DFT results

LDA run on Mg2ScTi3S8 (space group R-3m), As substituting for S (next to 1 Mg and 3 Ti), 1 in 16 (remark: doubtful: it includes the strain energy of another functional's geometry) finished: substitution energy = 1.86 eV
BLYP run on Sr4CaS5 (space group I4/mmm), (100) surface, 8.4 Å film (remark: doubtful: it includes the strain energy of another functional's geometry) finished: surface energy γ = 0.70 J/m^2
BLYP run on intermetallic LaZrPd₂, (110) thin film, about 7 Å thick (on the ordered crystal's own axes), with Lu for the outermost La finished: computed band gap = 0.00 eV
rVV10 run on zirconium titanium tin sulfide ZrTiSnS₆ (space group #156), Ta_Ti defect, 1 in 4 (remark: doubtful) finished: total spin magnetic moment of the cell = 1 Bohr magnetons
r2SCAN run on Cu3Au-type Ir₃Ti, In_Ir defect, 1 in 24 finished: DOS within ~0.4 eV of E_F = 0.639 states/eV per atom
PBEsol run on intermetallic NbWMo₃ (space group #107) finished: elastic stiffness coefficient c33 = 466.6 GPa, elastic stiffness coefficient c44 = 101.4 GPa, VRH Poisson's ratio = 0.304, v_L (polycrystal) = 6.013 km s⁻¹, speed of sound (shear waves, polycrystal) = 3.191 km s⁻¹, Debye temperature (elastic) = 423.1 K
PBEsol run on VAl4O7 (space group Cmcm), Ta substituting for V, 1 in 4 (remark: doubtful: the moment doesn't fit the electron count, so bands are partly filled on this k-mesh) finished: computed HOMO-LUMO gap = 0.000 eV
r2SCAN run on HfPtPd2 (space group P4/mmm), neutral Hf vacancy, 32-atom cell, from the pure elements finished: formation enthalpy = 4.02 eV
PET-OMat-S (machine-learned potential) run on intermetallic Ru₂PtAl₃ (space group #123) finished: VRH shear modulus G = 93.04 GPa, aggregate Young's modulus Y (VRH) = 240.2 GPa, elastic stiffness coefficient c11 = 285.7 GPa, elastic stiffness coefficient c12 = 161.5 GPa, elastic stiffness coefficient c13 = 124.7 GPa, elastic stiffness coefficient c33 = 332.2 GPa
PET-MAD-S 1.6+D3(BJ) (machine-learned potential) run on AtNTh (space group #129) finished: heat of formation = -2.04 eV per atom
r2SCAN+SOC run on intermetallic Ca₂PtNi₃ (space group #166), Ba_Ca defect, 1 in 8 (remark: doubtful: it includes the strain energy of another functional's geometry) finished: substitution energy = 1.19 eV
r2SCAN run on intermetallic Rh₅NiAl₄ (space group #123), (110)-oriented surface, 8.4 Å film finished: net spin moment = 0.20 Bohr magnetons per atom
PBEsol+DMFT run on CrPt2Au (space group P4/mmm) finished: max. long-lived d moment (PM state) = 3.756 Bohr magnetons, largest instantaneous d-shell moment m_inst = 3.946 Bohr magnetons
HSE06 run on ScNi4Cu (space group F-43m), neutral Cu vacancy, 24-atom cell finished: DOS within ~0.4 eV of E_F = 0.553 states/eV per atom
r2SCAN run on super-Cmcm indium(III) antimonide, Ru_In defect (site 1 of 2), 1 in 12 (remark: doubtful) finished: substitution energy = 1.52 eV
MS1 run on TiMo3Ga2C2 (space group P3m1), (11-20) surface, 7.6 Å film finished: work function φ = 3.77 eV
r2SCAN+D3(BJ)+SOC run on intermetallic Pt₃Ag₂ (space group #139), (110)-oriented surface, 7.8 Å film finished: work function φ = 4.97 eV
HISS+SOC run on TaPtGe (space group Pnma) finished: computed band gap = 0.00 eV
HSE06 run on calcium gold arsenide CaAuAs, (112̄0) thin film, about 11 Å thick (on the ordered crystal's own axes) finished: DOS within ~0.2 eV of E_F = 0.204 states/eV per atom
HSE06 run on intermetallic BaLaAu₄ (space group #119), (100)-oriented surface, 6.3 Å film (remark: doubtful: it includes the strain energy of another functional's geometry) finished: surface energy γ = 0.74 J/m^2
r2SCAN run on intermetallic La₂Au₄AgGa₃ (space group #21), In_Au defect (site 2 of 3), 1 in 12 (remark: doubtful: the cells may differ in a second way, such as a distortion that only some of them made, so their differences needn't come from the stated change) finished: cell parameter a = 6.323 Å, unit-cell parameter b = 6.431 Å, cell parameter along the c axis = 10.56 Å, avg. dopant–NN distance (4 neighbors) = 2.757 Å, relative change in volume per atom = 0.654 %
PBEsol run on Sc3Ir2Ga4 (space group C2/m) (remark: without LO-TO splitting) finished: highest Γ-point phonon frequency = 278 cm⁻¹
DD-r2SCANH run on zinc indium aluminum telluride ZnInAlTe₄ (space group #82) finished: computed width of the largest electronic gap close to E_F = 2.197 eV, computed HOMO-LUMO gap = 2.197 eV
LDA run on CdLi₂Se₂SiTe₂ (space group #5) finished: v_L (polycrystal) = 3.447 km s⁻¹, speed of sound (shear waves, polycrystal) = 1.692 km s⁻¹, Debye temperature (elastic) = 192.1 K